PBEsol, harmonic predicts that InS (space group Pnnm) (element: In) has a root-mean-square displacement of In along one axis at 298 K by PBEsol of 0.118 Å.

r²SCAN+rVV10 predicts that monoclinic beryllium polyphosphate (space group No. 12) has an energy of formation of -2.50 eV per atom.

r²SCAN gives trigonal potassium hexafluoroplumbate(IV) (space group No. 164) an energy of formation of -2.62 eV per atom.

GGA-PBEsol gives tetragonal ZrTi₂Hg (space group No. 131) (wavelength: 633, thickness: 10) a mean absorption of a small sphere in water from 400 to 700 nm of 18.1 μm² per μm³, a mean absorption of a small sphere in water from 700 to 1350 nm of 3.4 μm² per μm³ and a mean ε2 of the transitions between bands from 800 to 2500 nm of 66.5.

r²SCAN with the coupling to phonons predicts that tetragonal LiAl₃ (space group No. 139) has a Sommerfeld coefficient γ in r2SCAN of 4.77 mJ/(mol K²).

derived from harmonic phonons (r²SCAN+U, with PBEsol+U's Born charges) gives orthorhombic FeHF₄ (space group No. 74) a harmonic heat capacity per volume at 298 K by r2SCAN+U of 3.30 MJ/(m³·K).

r²SCAN+rVV10 gives chalcopyrite zinc germanium diarsenide a net moment of 0.00 μB per atom.

r²SCAN gives hexagonal KYO(CO₃) (space group No. 187) an energy of formation of -2.50 eV per atom.

r²SCAN, of the electrons alone, at long wavelengths predicts that NaSH (space group P63mc) has a birefringence of 0.004 and a refractive index of 1.592.

r²SCAN predicts that cubic Na₄Sn₃O₈ (space group No. 213) has an energy of formation of -1.88 eV per atom.

r²SCAN predicts that monoclinic CaMg₂Ga₂N₄ (space group No. 12) has an energy of formation of -0.84 eV per atom.

isotropic Eliashberg theory in PBEsol predicts that hexagonal thorium monotelluride (space group No. 187) has a superconducting temperature by isotropic Eliashberg theory of 0.0 K.

GGA-PBEsol gives SrCd2In2 (space group I4/mmm) (wavelength: 300, thickness: 10) a least plasma energy over polarisations of 5.24 eV, a reflectance at 300 nm of 67 %, a plasmonic quality −ε1/ε2 at 300 nm of 1.23, a lightness L* of 82, a redness a* of 2 and a yellowness b* of -5.

r²SCAN predicts that BiZn2VO6 (space group P-1) has an energy of formation of -1.92 eV per atom.

r²SCAN gives tetragonal Mn₂TlAsSe (space group No. 107) a largest atomic moment of 3.99 μB, a magnetisation of 0.00 T and a lead of parallel spins over the best other order of -446 meV per magnetic atom.

a calculation of effective masses (r²SCAN on HSE06's structure, without spin-orbit coupling) gives cubic ordered Ba₀.₅Sr₀.₅O (space group No. 227) a mean hole mass in r2SCAN of 2.02 mₑ, a density-of-states mass of the electrons of 0.55 mₑ, an electron mass in the lightest direction of 0.56 mₑ, an electron mass in the heaviest direction of 0.56 mₑ, an electrons' distance to the next band at their edge of 0.22 eV and a density-of-states mass of the holes of 9.18 mₑ.